Crystal, Theory, Result
metathesis reaction TaH2I3 + AlH3 → TaH3I2 + AlH2I in the gas phase, ωB97X-D3(BJ), Ta-I distance (reacting bond in the first reactant) 2.60 Å; Ta-I Mayer bond order (reacting bond in the first reactant) 1.28; Hirshfeld charge on the Ta in the first reactant 0.38 e; Al-H distance (reacting bond in the second reactant) 1.59 Å; Al-H Mayer bond order (reacting bond in the second reactant) 0.95; Hirshfeld charge on the Al in the second reactant 0.49 e
the gas-phase protolysis TaHI4 + H2 → TaH2I3 + HI, ωB97X-D3(BJ), Ta-I distance (reacting bond in the first reactant) 2.59 Å; Ta-I Mayer bond order (reacting bond in the first reactant) 1.26; Hirshfeld charge on the Ta in the first reactant 0.34 e; H-H distance (reacting bond in the second reactant) 0.76 Å; H-H Mayer bond order (reacting bond in the second reactant) 1.00